crystal & system & functional & remark & ΔE_ads of the pre-reaction complex (negative when bound) [eV] & net energy change from isolated reactants to isolated products [eV] & overall reaction energy at the most favourable site found (isolated reactants → isolated products) [eV] & E(adsorbed products before desorption) − E(separated reactants) [eV] & desorption energy of the gas-phase product [eV] \\
\hline
SiO2 (amorphous, OH coverage 4.1 nm⁻²) & reaction (O)2Sn(NMe2)2* + H2O → (O)2Sn(NMe2)(OH)* + HNMe2 (co-reactant's ligand exchange; following O-H* + Sn(NMe2)4 → O-Sn(NMe2)3* + HNMe2 and then O-H* + O-Sn(NMe2)3* → (O)2Sn(NMe2)2* + HNMe2; the grafted Sn is bonded to two O of the surface), 1.45 nm² supercell & rev-vdW-DF2//r²SCAN+rVV10 & not checked against measurements; one patch of a glass that a learned potential made & -0.66 & 0.04 & -0.22 & -1.40 & 1.44 \\